Calculated properties

DFT-LDA run on CaHgI2 (R-3m), (11-20) surface, 19.7 Å film finished: valence band maximum below the vacuum level = 6.1 eV
r2SCAN meta-GGA run on Fe2P2O7, (010)-oriented film, ca. 12 Å thick, outermost iron exchanged for tin finished: valence band maximum below the vacuum level = 4.2 eV
r2SCAN meta-GGA run on CsCrSe2(11-20) (R-3m), film 7.7 angstroms in thickness finished: valence band maximum below the vacuum level = 3.3 eV
r2SCAN+rVV10 run on InP, (110)-oriented film, ca. 10 Å thick, outermost phosphorus exchanged for antimony finished: valence band maximum below the vacuum level = 4.5 eV
r2SCAN-L run on LaTeSe2O(101) (P4/nmm), film 7.9 angstroms in thickness finished: valence band maximum below the vacuum level = 4.2 eV
HSE06+D3(BJ) run on In2SSe2 (C2/m), two-dimensional structure, 2-layer-thick film finished: valence band maximum below the vacuum level = 6.7 eV
HISS run on Mg2AgInSe4 (Cm), (010) surface, 6.4 Å film finished: valence band maximum below the vacuum level = 6.1 eV
DFT-LDA run on Y2O2BrI (P4mm), two-dimensional structure, 2-layer-thick film finished: valence band maximum below the vacuum level = 6.3 eV